Calculated properties

Calculations on ZrTaBe$_2$Si$_2$ (space group #164) with r2SCAN meta-GGA yield a bulk elastic modulus of 166 GPa.